GGA-PBEsol run on Ge5Si in Imm2 (remark: without LO-TO splitting) finished: highest phonon wavenumber at q = 0 (without LO–TO splitting) = 385 cm⁻¹
r2SCAN+D4 run on ZnSrSi in P63/mmc, No. 194 finished: atomic volume = 23.6 Å^3/atom
GGA-PBEsol run on Ta2O5 in Cmmm, at 3 GPa finished: elastic Debye temperature θ_D = 425.7 K
r²SCAN run on TiHfPb2Se6 in P-1, No. 2 finished: atomic volume = 27.5 Å^3/atom
r²SCAN run on W2GeSi3 in P4/mmm finished: electrical resistivity at 300 K = 13.0 μΩ-cm
HSE run on AlIn2Ti3 in P4/mmm, No. 123 finished: calculated electronic band gap = 0.00 eV
r²SCAN run on CoSi2 in I4/mcm, No. 140, at 6 GPa finished: calculated electronic band gap = 0.00 eV
LDA (VWN) run on AuW5 in Cmmm, No. 65 finished: average DOS within approximately ±0.2 eV of the Fermi level = 0.588 states/eV per atom